DFT (PBEsol) gives Sb substituting for As (site 3 of 3) in Ga8P5As3 [P1] (1 in 6) an energy of substitution of 0.70 eV.
PET-OMAD-S (machine-learned potential) predicts that a Li-on-Cu substitution (site 2 of 2) in famatinite-type Cu3AsSe4 (1 in 12) has an energy of substitution of -1.37 eV.
hybrid DFT (HSE06) predicts that S substituting for O (2-fold site) in ZnWO4 [P2/c] (1 in 16) (remark: doubtful: it relaxed to a cell whose proportions differ from the given one's by over 8%) has an energy of substitution of 3.00 eV.
MS1 predicts that Bi at a substitutional site (11-fold site) in Ti [No. 191] (1 in 36) (remark: doubtful: it includes the strain energy of another functional's geometry) has an energy of substitution of 0.17 eV.
MS-B86bl predicts that a Na-on-Si substitution in sinoite (Si2N2O) (1 in 12) (remark: doubtful: it includes the strain energy of another functional's geometry) has an energy of substitution of 9.02 eV.
DFT (r2SCAN) gives a Sn-on-Sb substitution in BiSbAs2 [No. 160] (1 in 7) (remark: doubtful: it includes the strain energy of another functional's geometry) an energy of substitution of -0.20 eV.
BEEF-vdW predicts that a P-on-O substitution in W4BaO12 [No. 229] (1 in 24) (remark: doubtful: it includes the strain energy of another functional's geometry) has an energy of substitution of 6.18 eV.
r2SCAN+D4 predicts that an I-on-Se substitution (site 1 of 2) in Cu3PS2Se2 [No. 31] (1 in 8) (remark: doubtful: it includes the strain energy of another functional's geometry) has an energy of substitution of 1.00 eV.
DFT (r2SCAN) predicts that a S-on-Se substitution (next to 2 Hf and 1 Te) in a sheet of HfTeSe4 (1 in 24) has an energy of substitution of -0.26 eV.
DFT (r2SCAN) gives Mn substituting for Ru in RuAl2 [Fddd] (1 in 16) an energy of substitution of 2.32 eV.
DFT (r2SCAN) predicts that a B-on-C substitution in MoTaCN [No. 164] (1 in 8) has an energy of substitution of 0.54 eV.
hybrid DFT (HSE06) gives Mn substituting for Cr in TaNb2CrN2 [P4/nmm] (1 in 8) an energy of substitution of 0.98 eV.